{"formula": "Zr3Al", "sg": "Pm-3m, no. 221", "case": "randomly distributed Zr_Al substitutional defects, Al-site fraction 23%, overall site fraction 5.8/100", "xc": "LDA on PBEsol geometries", "density of states at the Fermi level [states/(eV atom)]": 1.0}
{"formula": "TaN", "sg": "Fm-3m", "case": "free-standing 1.76 nm thick (100) film, 8 atomic layers", "xc": "RPBE on rescaled r2SCAN geometries", "density of states at the Fermi level [states/(eV atom)]": 0.409}
{"formula": "Ru", "sg": "P63/mmc", "case": "randomly placed Mo atoms on Ru sites, 3.1 per 100 lattice sites", "xc": "r2SCAN on PBEsol geometries", "density of states at the Fermi level [states/(eV atom)]": 0.79}
{"formula": "FeSi2", "sg": "P4/mmm, no. 123", "case": "random distribution of silicon vacancies, starting from ferromagnetic order, with defects on 9% of silicon positions, or 6.2 out of 100 sites in the crystal", "xc": "LDA on PBEsol geometries", "remark": "not fully relaxed", "density of states at the Fermi level [states/(eV atom)]": 0.36}
{"formula": "Cu", "sg": "Fm-3m, no. 225", "case": "substrate-free layer, 1.07 nm thick, parallel to the (100) plane, 6 atomic planes, ordered array of 7.8 N adatoms per nm² on the upper surface", "xc": "r2SCAN", "remark": "the adsorbed layer is unstable against desorbing as molecules", "Fermi-level DOS normalized per conductor atom [states/(eV atom)]": 0.259}
{"formula": "Cu3Al", "sg": "Pmmn", "case": "free-standing 0.6 nm diameter [010] nanowire, with the a axis shorter than b, 12 atoms per repeat, as Al3Cu9", "xc": "r2SCAN", "remark": "partly reconstructed from the ideal cut", "density of states at the Fermi level [states/(eV atom)]": 0.508}
{"formula": "amorphous phase of Ni3Al", "case": "melt-quenched, ferromagnetic initial moments", "xc": "LDA on PBEsol geometries", "remark": "a learned potential made the glass", "N(E_F) [states/(eV atom)]": 0.82, "energy above the Pm-3m crystal [eV/atom]": 0.182}
{"formula": "TiSi2", "sg": "Fddd, no. 70", "case": "substrate-free layer, 1.24 nm thick, parallel to the (111) plane, a<b<c axis convention, 20 atomic layers, both sides ending in Si with the cut 0.28 Å above the next Si layer, ordered layer of adsorbed N (4.4 atoms/nm²) on the top surface", "xc": "RPBE on rescaled r2SCAN geometries", "Fermi-level DOS normalized per conductor atom [states/(eV atom)]": 0.459}